{"formula": "layered perovskite Ca₃Ti₂O₇", "xc": "r²SCAN", "per-atom electron population of the occupied Ti(3d) states": 2.0, "Ti 3d-band center vs. VBM (occupied states) [eV]": -2.95, "per-atom electron population of the occupied O(2p) states": 5.1, "O 2p-band center vs. VBM (occupied states) [eV]": -1.82}